Compound & System & Method & Q$_{Bader}$ of Ir (ground state) [e] & q$_{Bader}$(Ir) with the core hole (hole charge included) [e] \\
\hline
clean Ir(111) & surface Ir atom (bonded to 9 Ir, and to C of the adsorbate; 0.1 Å above the adsorbate-free surface's top heavy atom; one of 2 alike) beside intact adsorbed CF2, adsorbate coverage of 0.98 per nm² & r2SCAN on r2SCAN+rVV10 geometries & 0.04 & -0.12 \\